Calculated properties

Q: What does TM give for ordered Ta0.5Nb0.5AsSe (space group C2/c) (remark: doubtful: the cell and its end members may not have kept one structure)?
A: The excess enthalpy over a mechanical mixture of Immm TaAsSe and Immm NbAsSe is -1.844 meV atom⁻¹.

Q: What does DFT-PBEsol give for ordered Ta0.75Nb0.25AsSe (space group C2) (remark: doubtful: the cell and its end members may not have kept one structure)?
A: The excess enthalpy over a mechanical mixture of Immm TaAsSe and Immm NbAsSe is -1.365 meV atom⁻¹.